monoclinic zirconia (space group P21/c), Ca_Zr-F_O complex / HSE06 hybrid DFT / E_bind (positive if bound) for EF = Ev + Eg/2: 0.87 eV / E_bind (positive if bound) for n-type limit, EF = Ec: 0.74 eV
Bi2Pt4Ti3Sb2 (101) surface (space group I-42m), outermost layer Bi, subsurface Pt / r2SCAN meta-GGA / work function φ: 4.28 eV
GexSn1−xS (x = 0.375) (space group Pnma), configurationally random alloy / HSE06 hybrid DFT / calculated band gap with SOC: 1.39 eV / calculated minimum vertical gap between the valence and conduction bands: 1.78 eV / calculated band-gap bowing: 0.23 eV
Ba2CoGe2O7 (space group P-421m), (110) surface, ending in Ba over 2 O, from the bulk band edges / HSE06 hybrid DFT / electron affinity χ: 0.70 eV
θ-alumina (space group C2/m), Si_Al-V_Al complex / HSE06 hybrid DFT (remark: the host may rearrange around Si_Al–v_Al(0)) / E_bind (positive if bound) for (Si_Al–V_Al)⁰ formed from Si_Al⁺ + V_Al⁻: 0.38 eV
GaZnLa3Se7 (space group P63), La_Ga center / r2SCAN+rVV10 with HSE06 band edges / ZPL energy for hole capture by the -2 charge state: 1.81 eV / relaxation energy E_rel (hole capture, initial charge -2): 0.46 eV / avg. phonon energy (h⁺ capture at q = -2): 21 meV / Huang–Rhys factor S (lower bound, hole capture, q = -2): 21.8 / classical barrier height Eb for nonradiative h⁺ capture at q = -2: 0.97 eV / vertical emission energy for radiative hole capture by the -2 state: 1.34 eV
ternary skutterudite Rh2Ge3Se3 (10-11) surface (space group R-3), outermost layer half a layer of Ge2Se2, subsurface GeSe2, Ge, 4 Rh, Ge, GeSe2, Ge2Se2 and GeSe2 / r2SCAN meta-GGA / mean in-plane tensile surface stress: 0.3 N/m
BeAg2GeSe4 (space group I-4), N_Se center, in the growth regime where the defect forms most readily / r2SCAN with HSE06 band edges / formation energy at the VBM for charge state 0: 3.01 eV / formation energy at the VBM for charge state -1: 3.07 eV